Computed values

Within MACE-MPA-0 (machine-learned potential), Ga2Pt5Pd in I4/mmm (remark: doubtful: the cell and its end members may not have kept one structure) is found to have a ΔE_mix vs. Pm-3m Pt3Ga and Pm-3m Pd3Ga of -6.511 meV per atom.
Pd3Pt3Ga2 in Fmmm was studied in MACE-MPA-0 (machine-learned potential) (remark: doubtful: the cell and its end members may not have kept one structure), where its ΔE_mix vs. Pm-3m Pt3Ga and Pm-3m Pd3Ga equals -11.32 meV per atom.